When kesterite Ag$_2$ZnSiS$_4$ is calculated with hybrid DFT (HSE06), the computed least direct gap is 3.02 eV and the computed band gap with spin-orbit coupling is 2.86 eV. As measured, Ag2ZnSiS4 (monoclinic, Pc) has a band gap of 3.28 eV (direct).
We ran hybrid DFT (HSE06) on Ca2 O8 Sn3 [C2/m, #12] and found that its computed least direct gap is 4.60 eV.
We ran hybrid DFT (HSE06) on MgGaAlTe4 [I-4] and found that its computed least direct gap is 2.55 eV.
We ran hybrid DFT (HSE06) on Ag1 Br6 Ir1 K2 [P$\bar{3}$m1, #164] and found that its computed least direct gap is 2.85 eV and its computed band gap with spin-orbit coupling is 2.71 eV.